La3AsTe3 [P213] | r²SCAN | bulk modulus 55 GPa
Ge [I-43m] | r2SCAN+rVV10 | bulk modulus 66 GPa; vs observed: Ge (diamond, Fd-3m): bulk modulus = 75 GPa (single crystal, adiabatic)
Sr3Cu2Mo4O16 [P-1] | r2SCAN+U | bulk modulus 66 GPa
MnRhSb [P4/nmm] | r²SCAN | bulk modulus 98 GPa
alpha-NaAlO2 | r²SCAN | bulk modulus 150 GPa
ZnNiPt3O8 [R-3m] | r2SCAN+U | bulk modulus 104 GPa
Pb3SnO5 [Pmc2_1] | r²SCAN | bulk modulus 31 GPa
Ni5AlTe2 [I4/mmm] | GGA-PBEsol | bulk modulus 74 GPa
MgSi2O5 [C2/c] | r²SCAN | bulk modulus 102 GPa
LiPt3 [Pm-3m] | r²SCAN | bulk modulus 204 GPa
WMo3 [Fm-3m] | r²SCAN | bulk modulus 285 GPa
Pb2WO5 [Cc] | r2SCAN+rVV10 | bulk modulus 63 GPa
Pt3AsTe5 [P31m] | r²SCAN | bulk modulus 46 GPa
SnSO4 [Pnma] | r²SCAN | bulk modulus 17 GPa
Pd3Pt3BeSb2 [P-62m] | DFT-LDA | bulk modulus 192 GPa
NaLa3GeSe3 [I4_132] | r²SCAN | bulk modulus 50 GPa